First-principles data

InFeCl<sub>6</sub> (P-1, triclinic) by r2SCAN meta-GGA -> ΔE<sub>f</sub> -1.16 eV/atom